Calculated properties

VCu4O4 (C2/m) / r²SCAN+U / volume 12.1 Å³ per atom
ZrMnSe3 (P2_1/m) / r²SCAN+rVV10 / volume 23.2 Å³ per atom
Ni2CoMn3 (R32) / r2SCAN meta-GGA / volume 12.2 Å³ per atom
CrN2 (P-6m2) / r2SCAN meta-GGA / volume 7.8 Å³ per atom
PtIrMn (P4mm) / r2SCAN meta-GGA / volume 14.3 Å³ per atom
Mg3O2 (Immm) / r2SCAN meta-GGA / volume 11.7 Å³ per atom
Ga4BaO7 (Pm) / r2SCAN meta-GGA / volume 13.0 Å³ per atom
Sc2Si5Sb3 (R3m) / r²SCAN+rVV10 / volume 23.4 Å³ per atom
Y2Sr3P4 (R3) / r2SCAN meta-GGA / volume 26.6 Å³ per atom
Zr2HfC (P-31m) / r2SCAN meta-GGA / volume 18.5 Å³ per atom
ReCo2Pt (I-4m2) / r2SCAN meta-GGA / volume 12.9 Å³ per atom
Cu4O5 (C2/c) / r²SCAN+U / volume 10.2 Å³ per atom
NiHfSi (Pnma) / r2SCAN meta-GGA / volume 14.4 Å³ per atom
Zr5B3 (I4/mcm) / r2SCAN meta-GGA / volume 15.8 Å³ per atom
SnCo2BaN2 (Pmmm) / r2SCAN meta-GGA / volume 17.4 Å³ per atom
As9F (P3) / r²SCAN+rVV10 / volume 36.4 Å³ per atom